DFT results

Q: What does DFT-r2SCAN give for the (001) surface of La2Pt3Ge (Pmm2) (ending in Pt over La)?
A: The surface energy averaged over both terminations is 1.34 J/m² and the isotropic part of the mean tensile surface stress is 1.5 N/m.

Task: estimate the DFT-r2SCAN result for the (101) surface of ErZn12 (I4/mmm) (ending in half a plane of Zn over Zn and 4 Zn and, on the other side, ending in half a plane of Zn over ErZn4).
Answer: surface energy averaged over both terminations 1.11 J/m² and isotropic part of the mean tensile surface stress 0.9 N/m

Q: What does DFT-r2SCAN give for a Heusler CuAuZn2(111) slab (Cu-terminated, with Zn beneath and, on the other side, Zn-terminated, with Au beneath)?
A: The surface energy averaged over both terminations is 1.21 J/m² and the isotropic part of the mean tensile surface stress is 1.4 N/m.

Q: What does DFT-r2SCAN give for the (110) surface of tetragonal Mo2B (I4/mcm) (ending in Mo over 2 B and, on the other side, ending in 2 Mo over Mo)?
A: The surface energy averaged over both terminations is 3.48 J/m² and the isotropic part of the mean tensile surface stress is 3.1 N/m.

Task: estimate the DFT-r2SCAN result for a NiSbTe(011) slab (#31) (Te-terminated, with Sb beneath and, on the other side, Sb-terminated, with 2 Ni beneath).
Answer: surface energy averaged over both terminations 0.56 J/m² and isotropic part of the mean tensile surface stress 1.5 N/m

Q: What does DFT-r2SCAN give for the (10-11) surface of Mg4PdAu3 (R-3m) (ending in Au over Mg, Au, Mg and Pd and, on the other side, ending in Mg over Au, Mg and Pd)?
A: The surface energy averaged over both terminations is 1.22 J/m² and the isotropic part of the mean tensile surface stress is 1.0 N/m.

Q: What does DFT-r2SCAN give for an YMg2 Laves phase(0001) slab (terminated by 3 Mg, with Y beneath and, on the other side, Y-terminated, with Mg beneath)?
A: The surface energy averaged over both terminations is 1.01 J/m² and the isotropic part of the mean tensile surface stress is 0.5 N/m.

Task: estimate the DFT-r2SCAN result for a TbCu4Au(100) slab (#216) (terminated by a half layer of Cu, with Au beneath and, on the other side, terminated by a half layer of Cu, with Tb beneath).
Answer: surface energy averaged over both terminations 1.57 J/m² and isotropic part of the mean tensile surface stress 1.2 N/m

Task: estimate the DFT-r2SCAN result for a Sc2Ge3(101) slab (#71) (Ge-terminated, with Sc beneath and, on the other side, Sc-terminated, with 2 Ge beneath).
Answer: surface energy averaged over both terminations 1.05 J/m² and isotropic part of the mean tensile surface stress 1.2 N/m

Task: estimate the DFT-r2SCAN result for an ErAl2(100) slab (#227) (terminated by 2 Al, with Er beneath and, on the other side, Er-terminated, with 2 Al beneath).
Answer: surface energy averaged over both terminations 1.62 J/m² and isotropic part of the mean tensile surface stress 1.5 N/m

Q: What does DFT-r2SCAN give for a Sc9Mg3O2(10-11) slab (#164) (Sc6O2-terminated, with Sc3Mg3 beneath and, on the other side, Sc3Mg3-terminated, with Sc6O2 beneath)?
A: The surface energy averaged over both terminations is 1.17 J/m² and the isotropic part of the mean tensile surface stress is 0.9 N/m.

Q: What does DFT-r2SCAN give for the (101) surface of NdMn2Si2 (I4/mmm) (ending in Nd over Mn and, on the other side, ending in Mn over Si)?
A: The surface energy averaged over both terminations is 1.66 J/m² and the isotropic part of the mean tensile surface stress is 0.4 N/m.

Q: What does DFT-r2SCAN give for a Ba4Ti11O26(01-2) slab (#1) (Ti7O14-terminated, with Ti2O4 beneath and, on the other side, Ba4Ti2O8-terminated, with Ti2O4 beneath)?
A: The surface energy averaged over both terminations is 0.93 J/m² and the isotropic part of the mean tensile surface stress is 0.8 N/m.

Q: What does DFT-r2SCAN give for a SrV6O11(10-10) slab (#194) (terminated by Sr (out of SrVO4), with O beneath and, on the other side, terminated by VO4 (out of SrVO4), with 4 V beneath)?
A: The surface energy averaged over both terminations is 1.59 J/m² and the isotropic part of the mean tensile surface stress is 1.3 N/m.

Task: estimate the DFT-r2SCAN result for an YIr2Si2(001) slab (#129) (Y-terminated, with Ir beneath and, on the other side, Si-terminated, with 2 Ir beneath).
Answer: surface energy averaged over both terminations 1.84 J/m² and isotropic part of the mean tensile surface stress 0.7 N/m

Task: estimate the DFT-r2SCAN result for a Nb4VSi3(110) slab (#140) (terminated by 2 Nb, with Si beneath and, on the other side, V2Si2-terminated, with 2 Nb beneath).
Answer: surface energy averaged over both terminations 2.62 J/m² and isotropic part of the mean tensile surface stress 2.1 N/m